At the rev-vdW-DF2 level, an ordered monolayer of the phosphonic acid C12H27O3P (R-PO(OH)2 → RPO3H* + H*, R = dodecyl, H* on a surface anion) on unmodified WO3(001) in the monoclinic phase (grafting density 1.84 molecules/nm², 1 per simulation cell) (remark: this kind of calculation missed its lab check; such tilts were far too large; protons moved, so the layer isn't quite the equation's product) shows a tail tilt angle θ from the surface normal of 70 degrees.

According to r2SCAN, Ge1 Rh1 Y1 (Pnma) (r2SCAN-relaxed structure, b < a < c) has a ⟨vF⟩ of 4.23 ×10⁵ m/s.

At the ωB97M-V//ωB97X-D3(BJ) level, the gas-phase dissociation Hf(SiMe3)(OMe)3⁺ → Hf(SiMe3)(OMe)2 + OCH3⁺ (rearranged) (remark: not checked against measurements) shows a D(0 K) of 5.60 eV.

At the ωB97M-V//ωB97X-D3(BJ) level, the gas-phase dissociation ReO(NMe2) → Re(NMe2) + O (remark: not checked against measurements) shows a bond dissociation energy at 0 K of 6.74 eV.

At the PBE0-D3(BJ)//ωB97X-D3(BJ) level, the gas-phase dissociative electron attachment e⁻ + InMe(CF3) → In(CF3) + CH3⁻ (remark: not checked against measurements) shows a thermochemical threshold at 0 K of 1.06 eV.

At the r2SCAN+rVV10 level, the reaction Si-C + H2 → Si-H + H-C of one molecule with one Si-C bond in hydrogenated amorphous silicon carbon nitride (SiCN:H) with 39 at.% H (model composition Si36N22C28H54) (at one 1.89 Å bond picked as typical, with the attacked Si bonded to 1 N and 3 C, and the leaving C to 4 Si at angles of 89°, 104° and 132° to the bond, in the product) (remark: the glass is a bond-switching model) shows a net Bader charge of the silicon atom under attack of 2.69 e, a q_Bader(leaving C) of -2.19 e, a Bader charge of the molecule's attacking hydrogen of -0.68 e and a Bader charge on the transferred H atom of 0.04 e.

At the ωB97M-V//ωB97X-D3(BJ) level, the reaction SiCl3(O2CH)⁺(g) → SiCl2(O2CH)(g) + Cl⁺(g) (remark: not checked against measurements) shows a D(0 K) of 7.24 eV.

According to r2SCAN with HSE06 band edges, F on O's site in β-Ga2O3 (C2/m) (on the 4i site with 3 Ga neighbours at a mean 1.91 Å) (remark: this method missed its lab check) has a most positive stable charge of 1 e and a lowest stable defect charge state of 0.00 e.

At the rev-vdW-DF2//r2SCAN+rVV10 level, the reaction O-SiMe2(NMe2)* + OH → O-SiMe(NMe2)(OH)* + Me (ligand's substitution by a radical; following O-H* + SiMe2(NMe2)2 → O-SiMe2(NMe2)* + HNMe2; the grafted Si is bonded to one O of the surface) on hydroxylated α-cristobalite SiO2(101) with 4.9 single silanols per nm² (1.63 nm² supercell) (remark: not checked against measurements) shows an energy of the separated products relative to the separated reactants of -1.90 eV.

According to B2GP-PLYP-D3(BJ)//ωB97X-D3(BJ), gaseous RhMe(CO)2 (name: dicarbonyl(methyl)rhodium) (remark: not checked against measurements) has an ionisation energy (vertical) of 8.64 eV, an adiabatic ionisation potential (AIP) of 8.05 eV, an electron affinity (vertical) of 1.09 eV, an adiabatic electron affinity of 1.52 eV and a vertical detachment energy of the anion of 1.97 eV.

According to HISS, interstitial oxygen in amorphous indium gallium oxide (In:Ga = 1:2) (at a site where it rests at charge 0 as a peroxide ion, with O bonded to Ga at 1.82 Å, and O bonded to Ga at 1.81 Å, Ga at 2.22 Å) (remark: a learned potential made the glass; not checked against measurements, and a related check on crystals missed; a single hole may be bound too weakly; one site in one model; includes a lasting rearrangement of the glass; a lower form of another sort isn't counted) has an effective Hubbard correlation energy U of the defect of -1.52 eV.

At the r2SCAN+rVV10 level, an O atom (bonded to C) of intact adsorbed CO on bare Ru(0001) slab (adsorption density 0.99 nm⁻²) shows an O–C bond length of 1.15 Å and a z coordinate relative to the highest non-hydrogen atom of the slab without adsorbate of 3.1 Å.